Crystal  Space group  Theory  Result
monoclinic Mg-In-Ga compound MgIn3Ga2  #12  r²SCAN  mean Bader basin volume (Mg) 7.4 Å³; mean Bader basin volume (In) 27.8 Å³; mean Bader basin volume (Ga) 23.3 Å³
orthorhombic Zr-Ni-Zn compound ZrNi6Zn6  #71  r²SCAN  mean Bader basin volume (Zr) 14.3 Å³; mean Bader basin volume (Ni) 12.5 Å³; mean Bader basin volume (Zn) 12.8 Å³
Ni2PdAs  Cmcm  r²SCAN  mean Bader basin volume (Ni) 11.0 Å³; mean Bader basin volume (Pd) 16.0 Å³; mean Bader basin volume (As) 13.6 Å³
monoclinic titanium tin oxide (TiSnO4)  #8  r²SCAN  mean Bader basin volume (Ti) 7.0 Å³; mean Bader basin volume (Sn) 9.8 Å³; mean Bader basin volume (O) 12.8 Å³